DFT results

## Hg6SSe5 (space group P3m1)
AM05 results
formation energy: -0.33 eV/atom

## wurtzite beryllium selenide, (0001)-plane biaxial strain: +3%, cell clamped out of plane
GW (G0W0@PBE) results
calculated band-gap energy: 4.54 eV
lab value: unstrained BeSe (F-43m): band gap = 4.0 eV

## orthorhombic NbTa2Si6 (space group C222), biaxially strained by -1% in the (001) plane
DFT (r2SCAN) results
D(E) averaged from about 0.2 eV below to about 0.2 eV above E_F: 0.323 states/eV per atom
strain energy per atom: 4.060 meV per atom
mean in-plane normal stress in the tension-positive convention: -4.525 GPa

## Sn2SSe (space group Pmm2), -1.5% uniaxial strain along [010]
DFT (PBEsol) results
a-axis lattice constant: 4.140 Å
unit-cell edge length b: 5.767 Å
lattice parameter c: 4.177 Å
D_calc: 5.802 g/cc
⟨d_NN⟩: 2.844 Å
shortest S–neighbor distance in the first coordination shell: 2.801 Å

## MnCo7 (space group P4/mmm)
MEAM (force field) results
VRH shear modulus G: 79.83 GPa
modulus of elasticity (Hill average): 210.3 GPa
elastic stiffness coefficient c11: 270.6 GPa
elastic stiffness coefficient c12: 152.9 GPa
elastic stiffness coefficient c13: 153.8 GPa
elastic stiffness coefficient c33: 265.9 GPa

## In6AlPAs6 (space group Cm), +2% biaxial strain in the (010) plane, other dimensions held
DFT (r2SCAN) results
strain energy per atom: 9.515 meV per atom
mean in-plane normal stress in the tension-positive convention: 2.710 GPa

## trigonal Cd2SeTe (space group P3m1)
bond-order (force field) results
volume: 30.7 Å³/atom

## hexagonal actinium trichloride (space group P63/m), in the unit cell of AcBr3
hybrid DFT (HSE06) results
calculated lowest direct bandgap: 6.487 eV

## trigonal SnGeSi (space group P3m1), -2% [11-20] uniaxial strain
DFT (PBEsol) results
volume: 25.3 Å³/atom

## cubic Zn4SO7 (space group F-43m)
DFT (LDA) results
Poisson's ratio ν_H in the Hill approximation: 0.394
longitudinal sound speed in the polycrystalline material: 6.316 km s⁻¹
transverse wave speed c_T in a polycrystalline solid: 2.643 km s⁻¹
Debye temperature Θ_D from the average sound velocity: 397.9 K

## trigonal Hf2As2S (space group P-3m1)
DFT (PBEsol) results
remark: doubtful: the cell is unstable against strain in DFT
elastic stiffness coefficient c11: 124.9 GPa
elastic stiffness coefficient c12: 32.84 GPa
elastic stiffness coefficient c13: 14.91 GPa
elastic stiffness coefficient c33: 46.45 GPa
elastic stiffness coefficient c44: -133.3 GPa

## tetragonal Ru2YP2 (space group I4/mmm), -2% [001] uniaxial strain
DFT (PBEsol) results
volume: 15.1 Å³/atom

## monoclinic Al3Ga3Fe2 (space group P2/m)
DFT (PBEsol) results
remark: doubtful: it includes the strain energy of another functional's geometry
formation energy: -0.30 eV/atom

## tetragonal In8PtGd2 (space group P4/mmm)
PBE+U results
a-axis lattice constant: 4.723 Å
lattice parameter c: 12.19 Å

## tetragonal ZnBe3O4 (space group I-42m), biaxially strained by +1.5% in the (001) plane
GW (G0W0@PBE) results
calculated band-gap energy: 6.77 eV

## ScTeCl, 2D sheet, uniaxially strained by -2% along a shortest lattice vector
DFT (PBEsol) results
hole effective mass (harmonic mean over directions): 1.396 m₀
strain energy per atom: 0.692 meV per atom
uniaxial stress as force per unit width (positive for tension): -0.236 N/m